Calculated properties

- cubic cobalt monosilicide in P2₁3, freestanding 0.66-nm-thick (100)-oriented thin film, 12 atomic planes, top and bottom both Co/Si-terminated, each 0.87 Å from the next Co/Si layer inward as cut, ordered overlayer of 5.2 N adatoms per nm² on the upper surface: r2SCAN meta-GGA (remark: not checked against measurements; magnetic here, unlike the bulk, perhaps spuriously) nitrogen adsorption energy ΔE_ads per adatom (referenced to ½ N₂, negative if favorable, without zero-point correction) -0.07 eV
- organosilicate glass (SiCOH) with two methyl groups to three Si (modelled as Si27C18O45H54), reaction Si-O + HCl → Si-Cl + H-O of one molecule with one Si-O bond, at one 1.63 Å bond picked for a low transition state, with the attacked Si bonded to 3 O and 1 C, and the leaving O to 2 Si at an angle of 140° to the bond: PBE0-D3(BJ) on r2SCAN+rVV10 geometries (remark: not checked against measurements; the glass is a bond-switching model) energy of the pre-reaction complex relative to the gas-phase molecule and the bare glass -0.36 eV
- HfZrO4 in Pc, F on O's site, polar orthorhombic phase, Hf and Zr in alternate (001) planes, charge 0, spin 1/2, on the O site with 1 Hf and 2 Zr at a mean 2.11 Å, about C1 symmetry, nucleus: Zr with 6 O at 2.11 to 2.39 Å and 1 F at 2.20 Å, with the most spin: PBEsol on HSE06 geometries ∫(ρ↑ − ρ↓) dV over the atom's Voronoi cell 0.346 electrons
- the aqueous reaction H3PO4 + [Si(OH)3(OIn(OH)3)]⁻ → [P(O)(OH)2(OIn(OH)3)]⁻ + Si(OH)4, undissociated molecules at 1 mol/L in pure water, no explicit solvent: PBE0-D3(BJ)/SMD//B3LYP-D4 (remark: checked against only a few measurements) ΔG_rxn at 25 °C -47.0 kJ/mol